DFT results

r2SCAN molecular dynamics predicts that the recoil ejection of SiCl from the surface of p(2×2)-reconstructed Si(100) slab (initially adsorbate-free, tilted dimers) with Cl added at a surface density of 6.8 nm⁻² (single trajectory, recoil energy 9.526 eV, whole SiCl group kicked along the outward surface normal, 3 Si–Si bonds to the surface, group's Si atom 1.94 Å below the topmost atom, 1.18 nm² cell, 0 K) has a net spin moment inside the atomic spheres of the SiCl at 120.14 fs of 0.16 μB and a net spin moment inside the atomic spheres of the SiCl at 153.33 fs of 0.24 μB.